Within RPBE on rescaled r2SCAN geometries, a free-standing 0.71 nm thick (110) film of Al3Zr (space group I4/mmm) (D023 structure, 5 atomic layers, both faces Al-terminated, 300 K, current along [1-10]) (remark: not checked against measurements) is found to have a ballistic conductance per width of 3.87 G₀/nm, a ballistic conductance per cross-sectional area of 0.419 ×10¹⁵ S/m², a ratio to the bulk's ballistic conductance per area of 0.992 and a ratio to the bulk's conductivity (at the same constant relaxation time) of 0.533.